Calculated properties

Cs2U(PO4)2 [P-3m1] | r2SCAN+U | electron effective mass m*: 11.00 m_e
Li4MnH6 [Im-3m] | r²SCAN | electron effective mass m*: 7.10 m_e
Cs2Hg3F8 [C2/m, no. 12] | r²SCAN | electron effective mass m*: 0.70 m_e
Ca4LuO(BO3)3 [Cm, no. 8] | r²SCAN | electron effective mass m*: 0.63 m_e
Cs2BiPaO6 [Fm-3m, no. 225] | r²SCAN | electron effective mass m*: 0.47 m_e
NaLi2CeBi2 [P-3m1, no. 164] | r2SCAN+rVV10 | electron effective mass m*: 2.60 m_e
Ag3OsCl2F6 [C2/m] | r²SCAN | electron effective mass m*: 49.00 m_e
ordered RbTe0.5S0.5 [Pnma, no. 62] | r2SCAN+rVV10 | electron effective mass m*: 1.40 m_e
Cs4PbO3 [P21, no. 4] | r2SCAN+rVV10 | electron effective mass m*: 2.80 m_e
Pb4GaSb3O13 [R3m, no. 160] | r²SCAN | electron effective mass m*: 0.29 m_e
InP4N7 [Pmn21, no. 31] | r²SCAN | electron effective mass m*: 0.92 m_e
LaWO4Br [C2/m, no. 12] | r²SCAN | electron effective mass m*: 1.80 m_e
In2Te5 [I4/m, no. 87] | r2SCAN+rVV10 | electron effective mass m*: 0.33 m_e
ordered Mg0.75Cd0.25O [Pmn21, no. 31] | r²SCAN | electron effective mass m*: 0.35 m_e
CsBe2VCl8 [R-3] | r2SCAN+U+rVV10 | electron effective mass m*: 10.00 m_e
RbK2OsO4 [I-4m2, no. 119] | r²SCAN | electron effective mass m*: 13.00 m_e